Simulation summary

Formula, Space group, System, experimental value, Method, Result
ScTaO4, I-4m2, -, -, MACE-MPA-0 (machine-learned potential), lowest Γ-point phonon frequency excluding acoustic modes (imaginary reported as negative) 93.35 cm⁻¹
RuNiSi2, P4/mmm, 3 GPa, -, PBE, lowest Γ-point phonon frequency excluding acoustic modes (imaginary reported as negative) 132.0 cm⁻¹
GeSi5, P31m, -, -, PET-OMat-S (machine-learned potential), lowest Γ-point phonon frequency excluding acoustic modes (imaginary reported as negative) 96.88 cm⁻¹
TiNbMo2, P2/m, -, -, PBEsol, lowest Γ-point phonon frequency excluding acoustic modes (imaginary reported as negative) 167.9 cm⁻¹
AlGaO3, R3c, -, -, r2SCAN, lowest Γ-point phonon frequency excluding acoustic modes (imaginary reported as negative) 196.1 cm⁻¹; ε∞ (isotropic average) 3.524; direction-averaged n(0) 1.877; double refraction (ne − no) -0.026
Sc5In2N7, R-3m, -, -, PET-OMat-S (machine-learned potential), lowest Γ-point phonon frequency excluding acoustic modes (imaginary reported as negative) 68.42 cm⁻¹
CdZnS2, P-4m2, cell parameters taken from CdZnSe2, -, PBE+D4+SOC, lowest Γ-point phonon frequency excluding acoustic modes (imaginary reported as negative) 70.14 cm⁻¹
TaNb2VO10, Amm2, -, -, PET-OMat-S+D3(BJ) (machine-learned potential), lowest Γ-point phonon frequency excluding acoustic modes (imaginary reported as negative) -63.44 cm⁻¹
ZrS2, P4_2/nmc, -, -, PBE, lowest Γ-point phonon frequency excluding acoustic modes (imaginary reported as negative) -64.30 cm⁻¹
Ag3Zn, Pm-3m, cell parameters taken from Pt3Zn, -, rev-vdW-DF2, lowest Γ-point phonon frequency excluding acoustic modes (imaginary reported as negative) 127.0 cm⁻¹
Fe2Co5Pd3, P3m1, -, -, EAM (force field), lowest Γ-point phonon frequency excluding acoustic modes (imaginary reported as negative) 35.38 cm⁻¹
NaCu3O2, R-3m, -, -, SevenNet-l3i5 (machine-learned potential), lowest Γ-point phonon frequency excluding acoustic modes (imaginary reported as negative) -36.75 cm⁻¹
MoWS4, P-6m2, "(0001) biaxial strain, ε = -1%", -, PBE+D3(BJ), lowest Γ-point phonon frequency excluding acoustic modes (imaginary reported as negative) 34.57 cm⁻¹
PtSb2, Pa-3, cell parameters taken from PtBi2, -, PET-MAD-S 1.6 (machine-learned potential), lowest Γ-point phonon frequency excluding acoustic modes (imaginary reported as negative) 70.48 cm⁻¹
AgCuS, Cmcm, "+3% biaxial strain in the (001) plane, other dimensions held", -, PET-OMat-S (machine-learned potential), lowest Γ-point phonon frequency excluding acoustic modes (imaginary reported as negative) 37.83 cm⁻¹
PdRu2Si3, P4mm, -, -, SevenNet-l3i5 (machine-learned potential), lowest Γ-point phonon frequency excluding acoustic modes (imaginary reported as negative) 51.70 cm⁻¹
FeIn2TiO6, P-6m2, -, -, PET-OMat-S (machine-learned potential), lowest Γ-point phonon frequency excluding acoustic modes (imaginary reported as negative) 72.81 cm⁻¹
CdHgSe2, P3m1, +2.4% axial strain along [1-100] at fixed cross-section, -, PBE, lowest Γ-point phonon frequency excluding acoustic modes (imaginary reported as negative) 28.86 cm⁻¹
wurtzite LiCl, -, -, -, PET-MAD-S 1.6+D3(BJ) (machine-learned potential), lowest Γ-point phonon frequency excluding acoustic modes (imaginary reported as negative) 67.74 cm⁻¹
PdRu3Ge2Si2, Pm, -, -, SevenNet-l3i5 (machine-learned potential), lowest Γ-point phonon frequency excluding acoustic modes (imaginary reported as negative) 78.31 cm⁻¹
NiO2, -, "sheet, +3% biaxial strain in its plane", -, PBEsol, lowest Γ-point phonon frequency excluding acoustic modes (imaginary reported as negative) 480.8 cm⁻¹
Ge3Si, C2/m, +1.6% biaxial (100) strain at constant perpendicular cell length, -, PET-OMAD-S (machine-learned potential), lowest Γ-point phonon frequency excluding acoustic modes (imaginary reported as negative) 85.11 cm⁻¹
BaS, P6_3/mmc, input structure: wurtzite (B4), "BaS (B1, rock salt, Fm-3m): refractive index = 2.155 (at 589 nm); BaS (rock-salt, Fm-3m): electronic permittivity = 4.64", PBEsol, lowest Γ-point phonon frequency excluding acoustic modes (imaginary reported as negative) 62.92 cm⁻¹; ε∞ (isotropic average) 3.967; direction-averaged n(0) 1.992; double refraction (ne − no) 0.129
InFeO3, Pm-3m, -, -, PBEsol, lowest Γ-point phonon frequency excluding acoustic modes (imaginary reported as negative) -103.0 cm⁻¹